DFT results

We ran transition-state theory on HSE06-D3(BJ)//r²SCAN+rVV10 on the reaction C6H9* + H2O → BuCCH + OH* at a full inhibitor layer of 1-hexyne (bound by BuCCH + OH* → C6H9* + H2O; 5.0 per nm²) on a-HfO₂ slab with 6.7 surface OH per nm² (1.19 nm² cell, gas at 10 Pa) (remark: r2SCAN+rVV10 missed its lab check on layers' densities and losses; one patch of a glass that a learned potential made; other bonds change too; the loss may only thin the layer; the reference surface relaxed to a lower form) and found that its log10 of the net turnover frequency in s⁻¹ at 150 °C, neglecting competing reactions is 1.6, its log10 of the net turnover frequency in s⁻¹ at 250 °C, neglecting competing reactions is 1.5, its log10 of the net turnover frequency in s⁻¹ at 350 °C, neglecting competing reactions is 1.4 and its log10 of the net turnover frequency in s⁻¹ at 450 °C, neglecting competing reactions is 1.4.